First-principles data

crystal, space group, method, result
Sr₂LaZn₂As₄, "C2/m, No. 12", r²SCAN+rVV10, "band centre from the Fermi level (filled shells, As 4s) -10.84 eV; electrons per atom (filled shells, As 4p) 4.4; band centre from the Fermi level (filled shells, As 4p) -2.64 eV"
Ag₂GaCl₆, "C2/c, No. 15", r²SCAN+rVV10, "band centre from the Fermi level (filled shells, Cl 3p) -2.78 eV"
BaInTe2, P21/c, r²SCAN+rVV10, "band centre from the Fermi level (filled shells, Te 5s) -11.08 eV; electrons per atom (filled shells, Te 5p) 4.8; band centre from the Fermi level (filled shells, Te 5p) -2.53 eV"
CuGa₂SeS₃, "P1, No. 1", r2SCAN meta-GGA, "band centre from the Fermi level (filled shells, Se 4p) -2.57 eV; electrons per atom (filled shells, S 3p) 4.6; band centre from the Fermi level (filled shells, S 3p) -2.87 eV"